Formula  Space group  Method  Density of states within about 0.2 eV of the Fermi energy [states/eV per atom]  Mean magnitude of the group velocity on the Fermi surface [10⁵ m/s]  Shear modulus (VRH average) [GPa]  Hill-averaged Young's modulus [GPa]  Elastic stiffness constant C$_{11}$ [GPa]  Elastic stiffness constant C$_{12}$ [GPa]
TaMo  Fd-3m  r²SCAN  0.702  6.814  59.26  164.2  364.4  174.4